Simulation summary

At the ωB97M-V//r2SCAN+rVV10 with a CCSD(T) cluster correction level, the reaction O-SiMe2(NMe2)* + H → O-SiMe(NMe2)* + CH4 (ligand's removal by a hydrogen atom; following O-H* + SiMe2(NMe2)2 → O-SiMe2(NMe2)* + HNMe2; the grafted Si is bonded to one O of the surface) on α-cristobalite SiO2(101) with single silanols (one OH per surface Si) at 4.9 per nm² (in-plane supercell area 1.63 nm²) (remark: not checked against measurements) shows an activation barrier (from the adsorbed state) of 1.38 eV, a transition-state energy (relative to the separated reactants) of 1.40 eV, a reverse barrier (from the adsorbed products) of 2.14 eV and an overall barrier (largest rise from any state to a later one, desorption included) of 1.40 eV. According to rev-vdW-DF2//r2SCAN+rVV10, the reaction H* + H* → H2(g) (recombinative desorption) at two neighbouring rebonded atoms at a step's foot (Ge-H and Ge-H) on otherwise Cl-covered Si(001)-2×1 with rebonded SB steps (4.73 nm² cell) (remark: r2SCAN+rVV10 missed its lab check on barriers; a state with two lone dangling bonds may have a lower, spin-polarized form) has an activation barrier of 1.32 eV and an overall barrier (largest rise from any state to a later one, desorption included) of 1.51 eV.